formula & case & functional & remark & result \\
\hline
a (111) superlattice of perovskite SrTiO3 and CaZrO3 & 3 and 1 cation planes in turn, stress-free & r²SCAN+rVV10 & not checked against measurements & total energy relative to the perovskite end members (0.75 SrTiO$_{3}$ + 0.25 CaZrO$_{3}$) 108.4 meV per formula unit \\
unpassivated monoclinic ZrO$_{2}$($\bar{1}$11) surface & reaction Hf(NEtMe)4 → Hf(NEtMe)3* + NEtMe* (dissociative adsorption), 1.33 nm² supercell & r²SCAN+rVV10 & not checked against measurements & reaction energy from separated reactants to product -2.92 eV; ΔE$_{rxn}$ from the separated reactants to the product, at the most favourable site found -3.85 eV \\